Computed values

Ti on Hf's site in a stack of amorphous HfO2 between TiN(001) electrodes with 5.2 more O per nm², 9.6 Å from the electrode's outer plane at interface 2, in the amorphous HfO2, at a site bonded to 7 O, 8.6×10¹³ per cm² by r2SCAN (remark: one site in one model) → defect charge state with EF aligned to the electrode Fermi level 0.00 e, Bader electrons gained by the electrode from the defect 0.00, net atomic charge of Ti from Bader analysis 2.33 e, shortest bond distance from the Ti atom, to a neighboring O 1.86 Å
N on O's site in a stack of amorphous Al2O3 between TiN(001) electrodes, interface #1, 8.1 Å from the electrode's outermost atomic layer, in amorphous Al2O3, CN = 3 (Al), 8.6×10¹³/cm² by LAK (remark: one site in one model) → defect charge state with EF aligned to the electrode Fermi level -1 e, Bader electrons gained by the electrode from the defect -0.62, net atomic charge of N from Bader analysis -2.43 e
oxygen vacancy in a stack of (001)-oriented monoclinic HfO2 between two TaC(001) electrodes, site in the monoclinic-phase HfO2 film with 3 Hf bonds, 9.0 Å from the electrode's outermost plane at interface 1, 7.5×10¹³ cm⁻² by HSE06 (remark: one site in one model) → defect charge state with EF aligned to the electrode Fermi level 0.00 e, Bader electrons gained by the electrode from the defect 0.00, shortest Hf–Hf interatomic distance across the vacancy 3.32 Å
O interstitial in a TiN(001)/amorphous ZrO2/TiN(001) stack with 5.2 additional O per nm², interface 2, 9.1 Å from the electrode's outer plane, in the amorphous ZrO2 film, 8.6×10¹³ /cm² by LAK (remark: one site in one model; the defect moves or rebonds away from this site) → defect charge state with EF aligned to the electrode Fermi level -2 e, Bader electrons gained by the electrode from the defect -0.68, net atomic charge of O from Bader analysis -1.29 e
oxygen vacancy in an O-rich Mo(110)/m-HfO2(010)/Mo(110) stack (5.6 additional O per nm²), site in the monoclinic-phase HfO2 film with 3 Hf bonds, 4.7 Å from the electrode's outermost plane at interface 2, 9.4×10¹³ cm⁻² by LAK (remark: one site in one model) → defect charge state with EF aligned to the electrode Fermi level 1 e, Bader electrons gained by the electrode from the defect 0.40
O vacancy in an O-enriched stack of amorphous SiO2 between Mo(110) electrodes, 1.8 extra O per nm², interface #2, 6.1 Å from the electrode's outermost atomic layer, in amorphous SiO2, CN = 2 (Si), 8.9×10¹³/cm² by LAK (remark: one site in one model) → defect charge state with EF aligned to the electrode Fermi level 0.00 e
Mo on Al's site in a stack of amorphous Al2O3 between Mo(110) electrodes with 6.2 more O per nm², interface #2, 9.5 Å from the electrode's outermost atomic layer, in amorphous Al2O3, CN = 4 (O), 8.9×10¹³/cm² by HSE06 (remark: one site in one model) → defect charge state with EF aligned to the electrode Fermi level 0.00 e, Bader electrons gained by the electrode from the defect 0.02, shortest bond distance from the Mo atom, to a neighboring O 1.91 Å, net atomic charge of Mo from Bader analysis 1.85 e
an O vacancy in a stack of amorphous Al2O3 between TaN(001) electrodes, 8.8 Å from the electrode's outer plane at interface 2, in the amorphous Al2O3, at a site bonded to 3 Al, 8.0×10¹³ per cm² by LAK (remark: one site in one model; includes another atom's leaving its site) → defect charge state with EF aligned to the electrode Fermi level 0.00 e